Compound; Space group; Case; Functional; Calculated energy gap [eV]
BiSbTe3; P21/m; sheet, 2 layers; HSE06@PBE; 0.71